{"compound": "Ru (ruthenium)", "space_group": "P6₃/mmc", "system": "densely packed steps that alternate between A and B on the (0001) facet, average over 7-fold coordinated Ru atoms (neighbors within 3.15 Å) and both alternating single-layer steps on the unreconstructed stepped (011̄9) surface with 10.5 Å wide terraces", "method": "PBEsol", "outward displacement from the bulk site (normal to the vicinal surface) [Å]": -0.14, "mean change in its bond lengths from the bulk [%]": -2.6, "centre of its occupied d states (relative to the Fermi level) [eV]": -2.58}
{"compound": "GaN (gallium nitride)", "system": "vacancy–Cd complex (V_N–Cd_Ga), net magnetization 0 μB (q = +2), 1 μB (q = +1)", "method": "HISS", "remark": "one charge is never the lowest (negative U); such values missed their lab check", "relaxation energy (charge +2, from the geometry of charge +1) [eV]": 0.89, "Huang Rhys factor (charge +2, from the geometry of charge +1)": 45, "effective phonon energy (charge +2, along the +2/+1 configuration coordinate) [meV]": 17, "relaxation energy (charge +1, from the geometry of charge +2) [eV]": 0.99, "Huang Rhys factor (charge +1, from the geometry of charge +2)": 45, "effective phonon energy (charge +1, along the +2/+1 configuration coordinate) [meV]": 19}
{"compound": "Si (silicon)", "system": "F–C complex (Fᵢ–C_Si), charge +1, C1 but nearly Cs symmetry, local vibrational mode: the highest of 4, mainly a stretch of Si-C", "method": "r2SCAN", "harmonic wavenumber [cm-1]": 675, "harmonic wavenumber (64-site cell, one k-point) [cm-1]": 657, "harmonic wavenumber (¹³C in place of ¹²C at the defect's C) [cm-1]": 653, "harmonic wavenumber (³⁰Si in place of ²⁸Si at a Si 1.73 Å from the defect's F) [cm-1]": 672}
{"compound": "3C-silicon carbide", "space_group": "F4̄3m", "system": "Ti substitutional on Si, charge-neutral", "method": "r2SCAN", "displacement of Ti from the lattice site [Å]": 0.00}
{"compound": "sinoite (disilicon dinitride oxide)", "system": "H–B complex (Hᵢ–B_Si), charge-state-specific ground-state geometry", "method": "DD-r²SCAN", "remark": "not checked against measurements", "lowest principal value of the elastic dipole (positive if it expands the crystal) (charge 0) [eV]": -7.6, "middle principal value of the elastic dipole (positive if it expands the crystal) (charge 0) [eV]": -4.2, "highest principal value of the elastic dipole (positive if it expands the crystal) (charge 0) [eV]": 6.0}
{"compound": "bare Mo(110) surface", "system": "reaction [C5H13O2Si]* + Mo(NtBu)2(NMe2)2 → NMe2* + [C5H13O2Si]Mo(NtBu)2(NMe2)* (Mo(NtBu)2(NMe2)2 = bis(tert-butylimido)bis(dimethylamido)molybdenum) at a full inhibitor layer of trimethoxy(propyl)silane (bound by Si(nPr)(OMe)3 → SiC5H13O2* + CH2O* + ½ H2; 2.0 per nm²), 10 Pa gas pressure, 1.54 nm² cell", "method": "transition-state theory on optB88-vdW//r²SCAN+rVV10", "remark": "not checked against measurements; from a constrained structure, not a true saddle; the product can fall back, so it assumes a further step that takes 1 s; with estimated vibrations", "log10 of the net rate per site in s⁻¹, ignoring competing reactions (150 °C)": -33.1, "log10 of the net rate per site in s⁻¹, ignoring competing reactions (250 °C)": -30.5, "log10 of the net rate per site in s⁻¹, ignoring competing reactions (350 °C)": -28.7}
{"compound": "dissociative ionization of gaseous Ir(OH)₂ to Ir(OH)⁺ + OH + 2e⁻ by electron impact", "method": "B2GP-PLYP-D3(BJ)//ωB97X-D3(BJ)", "remark": "not checked against measurements; a ground state's spin is unsure", "thermochemical threshold energy at 0 K [eV]": 12.64}
{"compound": "bare Co(0001) surface", "system": "inhibitor layer of (dimethylamino)trimethylsilane (bound by SiMe3(NMe2) → SiC5H14N* + ½ H2), 1.47 nm² supercell", "method": "RPBE//r²SCAN+rVV10", "remark": "r2SCAN+rVV10 missed its lab check on layers' densities and losses", "saturation coverage (until sites run out or further molecules gain over 0.5 eV less than the first) [molecules per nm²]": 1.4}
{"compound": "low-density amorphous InGaZnO₄ (4.75 g/cm³)", "system": "O atom (bonded to 1 In and 2 Zn; 3.43 Å from the defect) at an O vacancy (charge 0; the missing O was bonded to 2 In and 1 Zn; nearest metals In at 2.1 Å, In at 2.2 Å, Zn at 2.5 Å, Zn at 2.8 Å and Zn at 3.6 Å)", "method": "r2SCAN", "remark": "not checked against measurements; a learned potential made the glass; with the core hole its sign may differ", "initial-state O 1s binding-energy shift (relative to its element's mean in the defect-free film) [eV]": -0.14, "initial-state O 1s binding-energy shift (relative to the same atom without the defect) [eV]": 0.30}
{"compound": "dissociative electron capture by gaseous MoCl₃I to give MoCl₂I⁻ and atomic chlorine", "method": "B2GP-PLYP-D3(BJ)//ωB97X-D3(BJ)", "remark": "not checked against measurements", "thermochemical threshold energy at 0 K [eV]": 1.03}
{"compound": "Al4Ca", "space_group": "I4/mmm", "system": "Al-Ca divacancy", "method": "RPBE", "remark": "not checked against measurements", "binding energy (positive if they attract) (Al vacancy and Ca vacancy) [eV]": 0.05}
{"compound": "antipolar orthorhombic (Pbca) Hf₀.₅Zr₀.₅O₂ doped with 12.5 cat.% La, charge-compensated by oxygen vacancies on 3.12% of the O sites", "system": "fully relaxed, single Hf₁₄Zr₁₄La₄O₆₂ SQS", "method": "LDA", "remark": "not checked against measurements", "shortest edge of the pseudocubic cell [Å]": 5.034, "middle edge of the pseudocubic cell [Å]": 5.107, "longest edge of the pseudocubic cell [Å]": 5.236}
{"compound": "gaseous NiF(acac)", "system": "name: (acetylacetonato)fluoronickel", "method": "B2GP-PLYP-D3(BJ)//ωB97X-D3(BJ)", "remark": "not checked against measurements; a ground state's spin is unsure", "adiabatic ionization energy [eV]": 8.87}
{"compound": "a-In-Zn-O (cation ratio In:Zn = 5:1)", "system": "O atom (bonded to 3 In; 1.64 Å from the defect) at interstitial H (charge -1; as a hydroxyl; nearest metals In at 2.6 Å, In at 2.7 Å, In at 2.8 Å, In at 2.9 Å and In at 2.9 Å)", "method": "r2SCAN", "remark": "not checked against measurements; a learned potential made the glass; it may ionize in a larger cell; metals trap two of the electrons, and in HSE06 such forms are almost never as stable as charge +1; includes a lasting rearrangement of the glass; without the cell's charged background, about 0.2 eV higher per unit of positive charge; with the core hole its sign may differ", "initial-state O 1s binding-energy shift (relative to its element's mean in the defect-free film) [eV]": 0.17, "initial-state O 1s binding-energy shift (relative to the same atom without the defect) [eV]": 0.23}
{"compound": "α-cristobalite SiO₂(101) surface with 4.9 single silanol groups per nm²", "system": "C atom (in C10H24N3W; bonded to 3 H and N; one of 2 alike) of the adsorbed product of the step O-H* + W(NtBu)2(NMe2)2 → O-W(NtBu)2(NMe2)* + HNMe2, adsorbed at a surface density of 0.61 × 10¹⁴ per cm²", "method": "HSE06 ΔSCF on r²SCAN+rVV10 geometries", "remark": "not checked against measurements; the product may have lower forms", "core-level C 1s binding-energy shift (relative to C bonded to 3 H and N in gaseous W(NtBu)2(NMe2)2) [eV]": 0.36}
{"compound": "an isolated pair of neutral Cr and Sn atoms", "system": "lowest electronic state found, spin-unrestricted", "method": "scalar-relativistic r²SCAN", "remark": "spin-contaminated, so the true ground state's may differ", "net number of unpaired spins (1.6 Å apart)": 4, "net number of unpaired spins (1.8 Å apart)": 4, "net number of unpaired spins (2 Å apart)": 4, "net number of unpaired spins (2.2 Å apart)": 4, "net number of unpaired spins (2.4 Å apart)": 4}
{"compound": "RuAl (ruthenium aluminide)", "space_group": "Pm3̄m", "system": "free-standing (110) nanofilm (thickness 1.9 nm), number of atomic layers N = 9", "method": "r2SCAN", "remark": "magnetic here, unlike the bulk, perhaps spuriously; functionals differ widely on its moments", "density of states at the Fermi level [states/(eV atom)]": 0.796}
{"compound": "gaseous IrH⁻", "system": "doublet, anion of: iridium monohydride", "method": "ωB97X-D3(BJ)", "zero-point energy [eV]": 0.140, "harmonic wavenumber [cm-1]": 2255}
{"compound": "4H-SiC:P (P63mc, [P] = 1.0×10²¹ cm⁻³, 2.08% of Si sites)", "system": "dopants: neutral and periodic, site: quasi-cubic, neighbors: 4 C, lattice: undoped r2SCAN, site symmetry: 3m, SOC: off", "method": "TASK on r²SCAN geometries", "remark": "not checked against measurements; another form is close in energy, and other methods may prefer it", "number of free electrons per dopant": 1}
{"compound": "monoclinic HfO2", "space_group": "P21/c", "system": "interstitial F next to interstitial H, net spin 0 μB at charge 0 and 1 μB at charge -1", "method": "HISS", "remark": "one charge is never the lowest (negative U); from an extrapolated curve; such barriers missed their lab check, and real ones can be far lower", "classical capture barrier from the configuration-coordinate curves (electron capture at charge 0) [eV]": 0.15, "Marcus capture barrier (electron capture at charge 0) [eV]": 0.16}
{"compound": "beta-gallium oxide", "space_group": "C2/m", "system": "Ni substitutional on Ga, charge 0, spin 1/2, on the Ga site with 6 O at a mean 2.00 Å, about C1 symmetry, nucleus: O with 2 Ga at 1.85 to 1.96 Å and 1 Ni at 1.91 Å, 1.91 Å from the atom with the most spin", "method": "r²SCAN on HSE06 geometries", "remark": "in a test radical the isotropic part was over 25% off the all-electron value", "isotropic ¹⁷O hyperfine coupling a [MHz]": -17.4, "axial ¹⁷O hyperfine coupling b (A∥ = a + 2b) [MHz]": 1.39}
{"compound": "bare TiN(100) surface", "system": "C atom (bonded to 2 H and 2 C; one of 2 alike) of intact adsorbed 3-hexyne, adsorbed at a surface density of 0.86 × 10¹⁴ per cm²", "method": "PBEsol ΔSCF on r²SCAN+rVV10 geometries", "remark": "not checked against measurements; a bond of the surface opens; the hole is probably overscreened in this small cell", "core-level C 1s binding-energy shift (relative to C bonded to 2 H and 2 C in gaseous hexyne, after adding the adsorbate-free surface's work function) [eV]": -2.79}
{"compound": "SiI2 adsorbed on Si-terminated C54-TiSi2(111)", "method": "RPBE//rev-vdW-DF2", "remark": "the same calculation in rev-vdW-DF2 missed its lab check; some starts fell apart, so it may be short-lived", "adsorption energy (negative if bound) [eV]": -1.35, "formation energy (against HI(g), SiH4(g) and H2(g)) [eV]": -1.38}
{"compound": "decomposition of SiHF₃* into SiHF₂* and F* over Ni/Si-terminated NiSi(010) (lattice constants ordered b < a < c)", "method": "optB88-vdW//rev-vdW-DF2", "remark": "not checked against measurements", "reaction energy (each species adsorbed separately) [eV]": -0.55}